First-principles data

| formula | symmetry | system | functional | substitutional energy [eV] |
|---|---|---|---|---|
| Ti5Ga2Sn | Fmmm | Ge substituting for Sn, 1 in 4 | GGA-PBEsol | -0.7 |
| AgInTe2 | #33 | zinc-for-indium substitution (Zn_In), 1 in 8 | r²SCAN | 0.5 |